Formula, Symmetry, Theory, Magnetic moment [μB per atom]
V2SiO4, Fddd, r2SCAN+U, 0.00